Computed values

W(CO)6 adsorbed on fluorinated bixbyite Y2O3(111) with 3.1 bridging F per nm², non-dissociative adsorption, θ = 0.52 nm⁻² by r²SCAN+rVV10 → minimum C-Y distance between adsorbate C and surface Y 3.02 Å, minimum O-Y distance between adsorbate O and surface Y 2.35 Å, minimum C-O distance between adsorbate C and surface O 1.36 Å, largest adsorption-induced change in W-C bond length 0.199 Å, largest adsorption-induced change in C-O bond length 0.114 Å